{"formula": "amorphous InGaZnO4 of low density (4.75 g/cm³)", "case": "nearest metal to an H on metal at an O vacancy holding one H (charge +1)", "xc": "r2SCAN ΔSCF", "remark": "not checked against measurements; a learned potential made the glass", "dispersion (1 s.d.) of zinc 2p core-level shifts among the 4 such sites occupied by zinc [eV]": 0.26}